Computed values

- MnNiGe (P6₃/mmc, no. 194), at a (0001) biaxial strain of -2%, indices referred to the ordered structure's axes: GGA-PBE unit-cell edge length a 4.003 Å, c 5.319 Å [measured: unstrained MnNiGe (MnNiGe type, hexagonal, P63/mmc): a = 4.066, c = 5.391 Å]
- PbGe₇ (P3m1, no. 156), neutral Ge vacancy defect (VGe) (site 4 of 7), 32 atoms per supercell: GGA-PBE density of states within about 0.4 eV of the Fermi energy 0.242 states/eV per atom
- Ti₂Sn₃Se₁₀ (C2/m, no. 12): r2SCAN+D3(BJ) mass per unit volume 5.569 g/cm3, average nearest-neighbor distance 2.619 Å, unit-cell edge length a 13.91 Å, unit cell dimension b 3.720 Å, c 14.35 Å, lattice angle β of the conventional cell 94.14 degrees
- cubic sodium wolframate: GGA-PBEsol theoretical largest gap near E_F 4.978 eV, theoretical E_gap (HOMO-LUMO) 4.978 eV
- CuZnO₂(112̄0) surface (P3m1, no. 156), film thickness 9.6 Å: GGA-PBEsol WF 5.69 eV
- Ge₅Si (P2₁, no. 4), B replacing Si (BSi), substituted fraction x = 1/4: GGA-PBEsol theoretical largest gap near E_F 0.253 eV, theoretical E_gap (HOMO-LUMO) 0.000 eV
- cobalt metal (Co), thin film exposing the (111) face, about 8 Å thick, with palladium in place of the outermost cobalt: RPBE WF 4.82 eV
- BaSr₄O₅ (Immm, no. 71), neutral O vacancy defect (VO) (site 1 of 3), 30 atoms per supercell: PBEsol+D3(BJ) (remark: doubtful: a missing or small moment may come from starting with too little spin, or none) total magnetic moment per cell 0.000 Bohr magnetons, maximum site-projected spin moment 0.000 Bohr magnetons
- TiMo(010) surface (Cmmm, no. 65), film thickness 9.3 Å: GGA-PBE surface energy 2.15 J/m^2
- Sc₂AsPO₈ (I4̄m2, no. 119): SevenNet-0+D3(BJ) (machine-learned potential) formation enthalpy -2.67 eV atom⁻¹
- CdZnTe₂(112̄0) surface (R3m, no. 160), film thickness 4.5 Å: HSE06@PBE theoretical direct band gap 2.806 eV
- anti-K2NiF4-type Ca₄P₂O(100) surface, film thickness 4.5 Å: MACE-MPA-0 (machine-learned potential) surface energy 0.71 J/m^2
- IrPt (R3̄m, no. 166), neutral Pt vacancy defect (VPt), 32-atom simulation cell, Ir-rich chemical potentials: r²SCAN (remark: doubtful) formation energy E_f 1.12 eV
- TeSe (P4/mmm, no. 123): MS2 (remark: doubtful: it includes the strain energy of another functional's geometry) formation enthalpy 0.14 eV atom⁻¹
- SiGe (Pnma, no. 62), N replacing Ge (NGe), substituted fraction x = 1/16: GGA-PBE (remark: doubtful) total magnetic moment per cell 0.280 Bohr magnetons, maximum site-projected spin moment 0.014 Bohr magnetons
- L12 LuGa₃(111) surface, film thickness 9.6 Å: r²SCAN surface energy 1.05 J/m^2
- Pb₂SSe (R3̄m, no. 166), Te replacing Se (TeSe), substituted fraction x = 1/7: GGA-PBEsol theoretical E_gap (HOMO-LUMO) 0.193 eV
- GaAl (R3̄m, no. 166), Si replacing Al (SiAl), substituted fraction x = 1/16: GGA-PBE (remark: doubtful) substitutional energy 0.61 eV
- LaSc (Pmma, no. 51): vdW-DF-C09 density of states within about 0.4 eV of the Fermi energy 1.472 states/eV per atom
- Sn3N4 (P31c), Ga substituting for Sn (site 1 of 2), 1 in 12: GGA-PBEsol substitutional energy 0.46 eV
- CaGa₂GeTe (P6₃mc, no. 186), neutral Ge antisite on the Ga site (GeGa) (next to 1 Ga and 3 Te), 30 atoms per supercell: GGA-PBE average displacement of first-nearest-neighbor atoms away from the defect site 0.015 Å, maximum host-atom displacement Δr_max 0.041 Å
- Cd₅SSe₂Te₂ (R3m, no. 160): GGA-PBE (remark: doubtful) VRH shear modulus G 13.47 GPa, VRH-averaged elastic modulus E 36.40 GPa, elastic stiffness constant C11 61.57 GPa, elastic stiffness constant C12 32.57 GPa, elastic stiffness constant C13 27.42 GPa, elastic stiffness constant C33 69.11 GPa
- InGaSe₂ (P3m1, no. 156), Ge replacing Ga (GeGa) (site 4 of 4), 25% Ge-doped: PBEsol+D3(BJ) theoretical E_gap (HOMO-LUMO) 0.000 eV
- Bi₂Sb₂STe₂Se₃ (Cm, no. 8): PBE+D3(BJ) mean nearest-neighbour (NN) distance of tellurium for a coordination number of 3 3.004 Å, mean nearest-neighbour (NN) distance of selenium for a coordination number of 3 2.889 Å
- Sc₃InN₄ (I4/mmm, no. 139), C replacing N (CN) (next to 2 In and 4 Sc), 12.5% C-doped: PBEsol0 theoretical largest gap near E_F 0.890 eV, theoretical E_gap (HOMO-LUMO) 0.000 eV
- MnFe(110) surface (Pm3̄m, no. 221), film thickness 7.8 Å: DFT-LDA (remark: doubtful) density of states within about 0.2 eV of the Fermi energy 1.458 states/eV per atom, spin polarisation of the electronic states near the Fermi level 24.55 %, maximum site-projected spin moment 2.582 Bohr magnetons
- Si₃H, neutral Si vacancy defect (VSi) (site 3 of 3) in a sheet, 32-atom simulation cell, H-rich chemical potentials: r²SCAN (remark: doubtful: it includes the strain energy of another functional's geometry) formation energy E_f 3.36 eV
- Na₄ZnCdS₄ (I222, no. 23): GGA-PBEsol mean nearest-neighbour (NN) distance of cadmium for a coordination number of 4 2.533 Å
- NiMn (R-3m): GGA-PBEsol (remark: doubtful) unit-cell edge length a 2.423 Å, c 12.15 Å, mass per unit volume 9.166 g/cm3, average nearest-neighbor distance 2.423 Å, minimum atomic pair distance r_min 2.423 Å
- Mg₄PBr₅(101̄0) surface (P6̄2m, no. 189), film thickness 6.8 Å: revPBE+D3(BJ) conduction band minimum below the vacuum level 3.26 eV
- HgZnSSe(112̄0) surface (P3m1, no. 156), film thickness 10.1 Å: r2SCAN+D4 (remark: doubtful: it includes the strain energy of another functional's geometry) surface energy 0.29 J/m^2
- Ge2BiSbTe5 (Cm), neutral Sb-on-Bi antisite, 36-atom cell: DFT-LDA theoretical E_gap (HOMO-LUMO) 0.030 eV